Within DFT (r2SCAN), the (1 0 0) surface plane of LuHO [No. 14] is found to have a surface formation energy of 0.89 J m-2.

KNaNb$_{2}$O$_{6}$ [No. 146] was studied in DFT (r2SCAN), where its low-frequency dielectric constant equals 45.1. As measured, K0.5Na0.5NbO3 (alloy, perovskite, Amm2) has a static permittivity of 500 (ceramic, 298 K, hot pressed).

LiSrS [No. 129] was studied in DFT (r2SCAN), where its V/N equals 27.8 Å^3/atom.

Within DFT (r2SCAN), the (0 1 1) surface plane of Zr$_{6}$ON$_{2}$ [No. 58] is found to have a surface formation energy of 1.93 J m-2.

Within r2SCAN, with independent particles, Ti$_{2}$C [No. 227] is found to have a thin-film extinction coefficient (k) at λ = 365 nm of 1.87 and a film refractive index at 365 nm of 2.94.

ScMg3B8 [P6/mmm] was studied in DFT-PBEsol, where its phonon contribution to the resistivity at room temperature along the best-conducting axis equals 7.99 μΩ-cm, its ratio of the resistivity along the least conductive direction to that along the most conductive equals 3.58, its electron-phonon resistivity at 77 K in the Ziman approximation equals 0.21 μΩ-cm, its temperature coefficient of the phonon-limited resistivity at room temperature equals 0.609 % per K, its τ$_{Drude}$(300 K) equals 16.8 fs and its plasma frequency (PBEsol) equals 5.26 eV.

The (201) surface of KSrBi [Pnma] was studied in r2SCAN+rVV10, where its surface formation energy equals 0.48 J m-2.

Within r2SCAN+rVV10, ThCr2Si2-type SmNi2As2 is found to have a shear modulus μ of 60 GPa and a Young's modulus of 156 GPa.

Within r2SCAN+U, Ba$_{3}$Cu$_{26}$O$_{16}$ [No. 155] is found to have a shear modulus μ of 6 GPa and a Young's modulus of 16 GPa.

Within r2SCAN+rVV10, the (110) surface of GeMo2O6 [P42/mnm] is found to have a surface formation energy of 1.60 J m-2.

Within r2SCAN+D4, W$_{3}$Se$_{2}$S$_{4}$ [No. 164] is found to have a heat of formation of -0.81 eV/atom.

Within DFT (r2SCAN), Hf$_{2}$Ta$_{6}$MoSn$_{3}$ [No. 66] is found to have a heat of formation of -0.07 eV/atom.

MnFe$_{2}$Co$_{3}$ [No. 164] was studied in DFT (r2SCAN), where its ρ$_{calc}$ equals 8.28 g cm⁻³, its energy relative to competing phases equals 0 meV per atom, its cohesion energy equals 4.67 eV/atom and its total density of states (TDOS) at E$_{F}$ equals 0.15 per eV per atom.

Within r2SCAN+rVV10, Zn$_{2}$SnN$_{3}$ [No. 36] is found to have a total magnetic moment per atom of 0.00 μB per atom.

Within AMSET without the carriers' screening of phonons (r2SCAN's bands fitted to HSE06's, with spin-orbit coupling), Bi$_{2}$Nb$_{3}$Te$_{5}$ [No. 160] is found to have a Seebeck coefficient calculated with AMSET at 600 K and a hole concentration of 10¹⁹ cm⁻³ of 488 μV/K, a 1/τ$_{POP}$ (holes, pure crystal, 600 K) of 20.9 per ps, a polar optical phonon (POP) fraction of intrinsic hole scattering at 600 K of 83 % and an AMSET electrical conductivity at 600 K for a hole concentration of 10¹⁹ cm⁻³ of 58 S/cm.

FeGeO$_{3}$ [No. 51] was studied in r2SCAN+U, where its total magnetic moment per atom equals 0.00 μB per atom.

YZr2N3 [P-3m1] was studied in DFT-PBEsol, where its total magnetic moment per atom equals 0.00 μB per atom.

KSn$_{2}$SbSe$_{6}$ [No. 162] (temperature: 600, bands: hse06, doping: 21) was studied in r2SCAN's bands fitted to HSE06's (with spin-orbit coupling), where its band gap (+) or band overlap (−) of the band structure used, in HSE06 with SOC equals 0.99 eV.

Within DD-r2SCANH with spin-orbit coupling, MgCdZn$_{2}$Te$_{4}$ [No. 6] is found to have a calculated energy band gap of 2.10 eV.

Within DFT (r2SCAN), CoTiSe [R3m] is found to have a transport spin polarization (negative if minority spins dominate) of 0.00 %, a ħω_p (minimum over directions) of 0.94 eV, a largest principal value of the plasma frequency tensor of 1.33 eV, a ρ$_{0λ}$ of 82.0 10⁻¹⁶ Ω m², a minimum ρλ over the transport axes of 58.7 10⁻¹⁶ Ω m² and a resistivity–mean free path product along the least favorable axis of 102.5 10⁻¹⁶ Ω m².

LiNbO3-type ZnSnO$_{3}$ was studied in hybrid DFT (HSE06), where its calculated energy band gap equals 3.13 eV. Experimentally, it has a band gap of 3.4 eV.

Within SCAN, Zr$_{3}$Nb$_{3}$O$_{3}$N$_{7}$ [No. 8] is found to have a calculated minimum direct band gap of 1.78 eV.

Within r2SCAN+rVV10, SrGa$_{2}$Si$_{2}$As$_{2}$ [No. 166] is found to have a shear modulus μ of 50 GPa and a Young's modulus of 122 GPa.

Within DFT (r2SCAN), Ti$_{3}$CdO [No. 221] is found to have a total magnetic moment per atom of 0.00 μB per atom.

The (3 1 1) surface plane of Sc$_{2}$TcCo [No. 225] was studied in r2SCAN+rVV10, where its E$_{vac}$ − E$_{F}$ equals 3.44 eV.

Within r2SCAN+U, the (0 0 1) surface plane of Bi$_{2}$NiO$_{4}$ [No. 130] (non-spin-polarized) is found to have an ionization energy of 4.98 eV.

Se$_{5}$S [No. 13] (temperature: 600, bands: hse06, carriers: electrons, doping: 19) was studied in strained cells' levels (r2SCAN, without spin-orbit coupling), where its electron deformation potential equals 1.2 eV.

Within DFT (r2SCAN), the (0001) surface of BaSb2O6 [P-31m] is found to have a surface formation energy of 0.84 J m-2.

Within DFT (r2SCAN), Eu3Ta2O8 [I41/a] is found to have a shear modulus μ of 52 GPa and a Young's modulus of 138 GPa.

Cs$_{6}$Ta$_{5}$ReOCl$_{4}$F$_{30}$ [No. 1] was studied in hybrid DFT (HSE06), where its calculated minimum direct band gap equals 2.79 eV and its bandgap calculated with spin–orbit coupling (SOC) equals 2.72 eV.

OsIr$_{4}$Ga$_{6}$Ge$_{2}$ [No. 98] was studied in DFT (r2SCAN), where its V/N equals 15.3 Å^3/atom.

NiIr$_{2}$S$_{4}$ [No. 227] was studied in DFT (r2SCAN), where its heat of formation equals -0.49 eV/atom.